crystal  symmetry  system  method  remark  result
monoclinic AlNbO4  C2/c  Vac_Nb^0, 24-atom supercell  r²SCAN+D3(BJ)  -  net magnetic moment of the simulation cell (spin only) 5 μB; maximum local spin moment 0.907 μB
CuSO4  -  Vac_Cu^0 in a sheet, 24-atom supercell  PBEsol+SOC  -  net magnetic moment of the simulation cell (spin only) 0.999 μB; maximum local spin moment 0.534 μB; largest absolute orbital contribution to an atom's magnetic moment 0.061 μB
zinc-blende BeS  F-43m  Sb substituting for Be, 1 in 16  r²SCAN  doubtful: the moment doesn't fit the electron count, so bands are partly filled on this k-mesh  net magnetic moment of the simulation cell (spin only) 0.775 μB; maximum local spin moment 0.179 μB
trigonal In6P4AsSb  P3m1  Sb_In^0 (site 5 of 6), 36-atom supercell  N12  doubtful  net magnetic moment of the simulation cell (spin only) 0.189 μB; maximum local spin moment 0.025 μB
K2PbHgCl6  R3  Sr substituting for K (site 2 of 2), 1 in 6  GGA-PBEsol  -  net magnetic moment of the simulation cell (spin only) 0.989 μB; maximum local spin moment 0.367 μB
Cu2CdSnTe4  I-42m  Mn substituting for Cu, 6.25% Mn  B1WC  -  net magnetic moment of the simulation cell (spin only) 5.992 μB; maximum local spin moment 4.360 μB
beta-NiB4O7  -  Si_B (site 2 of 2), substituted fraction x = 1/16  r²SCAN  -  net magnetic moment of the simulation cell (spin only) 7 μB; maximum local spin moment 1.584 μB
orthorhombic Ba2La2Co4O11  Pmmm  Vac_Ba^0, 38-atom supercell  HSEsol  -  net magnetic moment of the simulation cell (spin only) 18 μB; maximum local spin moment 2.492 μB